[the learned potential PET-MAD (on structures that it relaxed and DFT didn't)] LaIn3 in Pm-3m, ion: H, by: interstitial: migration barrier for interstitial H, by a learned potential = 0.33 eV, migration barrier for interstitial H in all three directions, by a learned potential = 0.33 eV
[DFT-HSE06] YGeCl5 in P21/m: calculated band gap = 5.0 eV
[r2SCAN+rVV10] CsFe(CN)3(3 1 1) in Fm-3m, non-spin-polarized (remark: may be polar): surface energy = 1.2 J/m2
[DFT-r2SCAN] Pt3Te2(11-20) in R32: surface energy = 0.8 J/m2
[r2SCAN+D4] CuNF in P-3m1: density = 4.25 g/cm³
[DFT-r2SCAN] Mo4Sb in P4/nmm: calculated band gap = 0.0 eV
[r2SCAN+rVV10] ThPd2Al3(11-20) in P6/mmm: work function = 4.2 eV
[r2SCAN+rVV10] KScAsF in P4/mmm: formation energy = -1.9 eV/atom